Calculated properties

## Cr5Al4Si (chromium aluminum silicide) (P4/mmm, tetragonal)
DFT (r2SCAN) results
near-Fermi-level density of states (DOS, window half-width ≈ 0.2 eV): 0.384 states/eV per atom
degree of spin polarisation around EF: -63.09 %
isotropic shear modulus μ (Hill approximation): 65.04 GPa
modulus of elasticity (Hill average): 168.9 GPa
single-crystal elastic constant C11: 197.3 GPa
single-crystal elastic constant C12: 116.6 GPa